Mn2P4O13 (C222_1)
functional: r2SCAN+U shifted to the HSE06 gap
refractive index n_a at 589 nm: 1.65
refractive index n along [010] at λ = 589 nm: 1.82
index of refraction along c at a wavelength of 589 nm: 1.84